First-principles data

[Si(C₂O₄)₂(OH)₂]²⁻(aq), octahedral, singlet, ligand bound by 4 carboxyl O; ligand, in any protonation state: oxalate; ωB97M-V/SMD//B3LYP-D4 with no outer waters; highest occupied MO energy -10.077 eV; lowest virtual orbital energy εL (possibly a diffuse state) 0.859 eV; ΔG_solv (implicit solvent) -718.4 kJ mol⁻¹; total dipole moment (COM origin) 5.42 D
Sr-Au-Ga compound SrAu₂Ga₂ (P4/nmm), r2SCAN structure; r2SCAN + Boltzmann transport with a constant relaxation time (remark: this method missed its lab check on Hall coefficients for a constant mean free path; the mean Hall coefficient's sign depends on the scattering that is assumed; so anisotropic that a polycrystal's value can lie far from the mean); initial slope dρ_H/dB of the ordinary Hall resistivity for B ∥ a at 295 K (negative if electron-like) -0.149 ×10⁻¹⁰ m³/C; initial slope dρ_H/dB of the ordinary Hall resistivity at 295 K for B ∥ c (negative if electron-like) -0.992 ×10⁻¹⁰ m³/C; 295 K ordinary Hall coeff. (low field, avg. over directions, − for electrons, + for holes) -0.430 ×10⁻¹⁰ m³/C
supported Ti_3 cluster on bare MgO(100), lowest flat-lying form; r2SCAN+rVV10; minimum Ti-Ti interatomic distance in the cluster 2.39 Å; shortest distance to a surface O atom 2.01 Å; Bader net charge on the supported cluster (positive = electron-deficient) 0.11 e; Hirshfeld net spin population N↑ − N↓ of the cluster 2.0 μB; adhesion energy of the cluster to the support, without cluster relaxation energy (positive = attractive) 4.02 eV
gas-phase dissociative electron attachment e⁻ + Si(OMe) → Si + OCH3⁻; ωB97M-V//ωB97X-D3(BJ) (remark: not checked against measurements); reaction threshold energy from thermochemistry at 0 K 3.08 eV
YPdGe (Imm2), r2SCAN structure, axes a < c < b; PBEsol + Boltzmann transport with a constant mean free path (remark: the same calculation in r2SCAN missed its lab check; so anisotropic that a polycrystal's value can lie far from the mean); Hall carrier concentration nH at 295 K (from the magnitude of the mean RH) 1.34 ×10²² cm⁻³; Hall mobility at 295 K divided by the mean free path in nm 1.74 cm²/(V s)
β-Si₃N₄ (0001) facet functionalized with NH₂ at 6.0/nm² and NH at 6.0/nm², Hf atom (in C9H17HfN2; bonded to 2 N and 5 C, and to N of the surface) of the adsorbed product of the step N-H* + HfCp(NMe2)3 → N-Hf(C5H5)(NMe2)2* + HNMe2, coverage 0.67 per nm²; PBEsol ΔSCF on r2SCAN+rVV10 geometries (remark: its lab check passed, but had no case like this; its calibration, in a metal, may not carry over; the product may have lower forms; less sure for a transition metal in a compound); Hf 4f7/2 core-level binding energy (CLBE, from the surface's pre-adsorption vacuum level, aligned to one measured peak) 19.47 eV
supported Fe_4 cluster on bare TiN(100), unreacted with the surface; r2SCAN+rVV10 (remark: this method missed its lab check; the heaped form may be barely stable, or a saddle; its magnetic state differs between methods); energy of the heaped or upright form less the flat-lying form 1.33 eV
gaseous SiClI2, name: chlorodiiodosilyl radical; ωB97X-D3(BJ); zero-point energy 0.105 eV
lanthanum-doped wurtzite Al₀.₆₇Sc₀.₃₃N (8.33% of cation sites), (0001) film at -3% biaxial strain, one quasi-random Al28Sc16La4N48 cell; r2SCAN meta-GGA (remark: not checked against measurements); √(C33^D/ρ) 8.46 km/s
methylated amorphous SiO2 (a model of SiOCH), with 2.8 Si-CH3 and 1.4 OH per nm², inhibitor layer of butanoic acid (bound by nPrCOOH + OH* → C4H7O2* + H2O), 1.45 nm² cell; ωB97M-V//r2SCAN+rVV10 (remark: r2SCAN+rVV10 missed its lab check on layers' densities and losses; another form might fill its gaps; one patch of a glass that a learned potential made; the slab may have a lower form); reaction energy per added molecule from 0 to 0.7 per nm² -0.21 eV; reaction energy per added molecule from 0.7 to 1.4 per nm² 0.68 eV
complex formation equilibrium [In(H₂O)₆]³⁺ + C₄H₄O₆²⁻ ⇄ [In(C₄H₄O₆)(H₂O)₄]⁺ + 2 H₂O in aqueous medium, ligand, in any protonation state: L-tartrate; LC-ωPBE-D3(BJ)/SMD//B3LYP-D4 with no outer waters (remark: the same calculation in ωB97M-V/SMD missed its lab check; the method's mean absolute error on like measurements is 8.8 log units); log K for binding at 25 °C 15.3
zinc-blende gallium(III) phosphide (F4̄3m), Si dopant on a P site (SiP), charge -1, no free-carrier scattering, 1e20 defects/cm³, 300 K, relaxation-time approximation; PBEsol (partly with r2SCAN force constants) + T-matrix and Boltzmann transport (remark: the same calculation in r2SCAN missed its lab check on dopants that give free carriers; the defect's scattering is probably a little low); upper cutoff frequency for 50% of the cumulative phonon thermal conductivity 1.9 THz; mean free path below which phonons carry 50% of the heat 720 nm
amorphous indium gallium zinc oxide with an atomic ratio of In:Ga:Zn = 10:1:1, Zn atom (neighbours O at 2.05, 2.11, 2.12, 2.17 and 2.23 Å; H at 1.82 Å; nearest metal In at 2.89 Å; 1.82 Å from the defect) at interstitial H (charge -1; as H on metal; nearest metals Zn at 1.8 Å, In at 2.0 Å, In at 2.1 Å, Zn at 3.2 Å and In at 3.3 Å); r2SCAN meta-GGA (remark: not checked against measurements; a learned potential made the glass; usually not the lowest form at this charge; without the cell's charged background, about 0.2 eV higher per unit of positive charge; with the core hole its sign may differ); initial-state ΔBE(Zn 1s) vs. the Zn mean in the defect-free film 0.10 eV; initial-state zinc 1s core-electron binding energy minus that of the same atom without the defect 0.00 eV
amorphous indium gallium zinc oxide with an atomic ratio of In:Ga:Zn = 4:2:3, 10 non-hydroxyl O atoms (those within 4 Å of the defect) at interstitial H (charge +1; as a hydroxyl; nearest metals Zn at 2.4 Å, Zn at 2.5 Å, Zn at 2.6 Å, In at 2.8 Å and In at 3.6 Å); r2SCAN meta-GGA (remark: not checked against measurements; a learned potential made the glass; includes a lasting rearrangement of the glass; without the cell's charged background, about 0.2 eV higher per unit of positive charge); average initial-state O 1s BE shift vs. the same atoms in the defect-free cell -0.10 eV
a shorted capacitor of polar (Pca21) Hf0.5Zr0.5O2 (001) between IrAl(110) electrodes, 8 cation planes thick, ordered alloy, CsCl-type IrAl strained to fit the film, abrupt single-domain model, polarization counted from cubic fluorite; RPBE on r2SCAN+rVV10 geometries (remark: not checked against measurements); out-of-plane electric field in the film (negative when opposite to the polarization) 0.1 MV/cm
conversion of CH₃COOH and Si(OH)₃(NHSiH₃) to Si(OH)₃(OC(O)(CH₃)) and SiH₃(NH₂) in aqueous medium, undissociated molecules at 1 mol/L in pure water, no explicit solvent; ωB97M-V/SMD//B3LYP-D4 (remark: checked against only a few measurements); reaction free energy at 25 °C -14.1 kJ mol⁻¹; electronic reaction energy -12.3 kJ mol⁻¹
Co(0001) (clean surface), reaction Ru(tmm)(CO)3 → C7H5O3Ru* + H* (by C-H scission; Ru(tmm)(CO)3 = tricarbonyl(trimethylenemethane)ruthenium) at a full inhibitor layer of (dimethylamino)trimethylsilane (bound by SiMe3(NMe2) → SiC5H14N* + ½ H2; 2.0 per nm²), 1.47 nm² cell; optB88-vdW//r2SCAN+rVV10 (remark: not checked against measurements; the inhibitors move aside, over an unknown barrier; the top may be a constrained point on the way into the layer); saddle-point energy relative to the isolated reactants -0.18 eV; ΔETS = ETS(with inhibitor) − ETS(without inhibitor), best site on each surface 1.79 eV
free-standing Hf₀.₅Zr₀.₅O₂ slab (parent phase: polar orthorhombic Pca21, orientation: (010), cation layers: 6), polar axis c, Hf and Zr in alternate planes, with 2 × (O replaced by 2 F) on each face per 27 Å² cell; r2SCAN+rVV10 (remark: not checked against measurements; it may have no barrier to the lower form; only metastable); relative change in interlayer spacing from the bulk value for cation layers 1 and 2 (layer 1 at the surface, mean of the two faces) 9.1 %; relative change in interlayer spacing from the bulk value for cation layers 2 and 3 (layer 1 at the surface, mean of the two faces) -1.7 %; relative change in interlayer spacing from the bulk value for cation layers 3 and 4 (layer 1 at the surface, mean of the two faces) 2.4 %
reaction RuO(cymene)* → Ru(cymene)* + O* on Ru(10-15), cymene: p-cymene; optB88-vdW//rev-vdW-DF2 (remark: this method puts whole depositions too far uphill; a bond is so stretched that an adsorbate may be little more than its pieces); reaction energy relative to isolated adsorbed species, without coadsorbate interactions -0.64 eV
an adatom of Ti on free-standing monolayer SnS (puckered); rev-vdW-DF2 (remark: the same atoms are lower as another defect; an unsure charge correction; such values missed their lab check); E(+2/+1) - E_VBM 0.27 eV; E_CBM - E(+2/+1) 1.24 eV; vacuum-aligned ε(+2/+1) -4.53 eV
an isolated pair of neutral In and Re atoms, lowest electronic state found, relative to the separate atoms; scalar-relativistic r2SCAN (remark: not checked against measurements); energy relative to the separated atoms at R = 0.9 Å 443.1 eV; energy relative to the separated atoms at R = 1 Å 278.1 eV
non-defect O atom near the interface of a-In₃GaZn₂O₈ with an a-Al₂O₃ overlayer, 5.2 Å into the amorphous Al2O3 from interface 2, total charge +1, reaction: O-H → H on another O, sought towards the channel's middle; r2SCAN meta-GGA (remark: one path at one site in one model; not checked against measurements); ΔE‡ (forward) 0.10 eV; activation energy of the reverse reaction 0.13 eV; reaction energy, ΔE -0.02 eV
atomic Ti adsorbed on Al-terminated Al3Ti(110); optB88-vdW//rev-vdW-DF2 (remark: the same calculation in rev-vdW-DF2 missed its lab check); ΔE_form vs. Ti(s) 0.79 eV
[Ru(C₃H₂O₄)₂(H₂O)₂]⁻ dissolved in water, octahedral, doublet, ligand bound by 4 carboxyl O; ligand, in any protonation state: malonate; ωB97M-V/SMD//B3LYP-D4 with 12 explicit outer waters; total IAO charge of the explicit outer hydration shell -0.07 e